Calculated properties

Task: estimate the RPBE//r2SCAN+rVV10 result for the etch step (*Si)(*SiH)SiCl2 + HCl(g) → (*Si)SiCl3 + *SiH2 (HCl breaking the Si-Si chain bond; once the site has reacted with 1 HCl) on Si(110), with one H on each top Si atom (1.25 nm² cell) (remark: not checked against measurements).
Answer: ΔE_ads prior to reaction (< 0 when bound) 0.02 eV and reaction energy from separated reactants to product 1.02 eV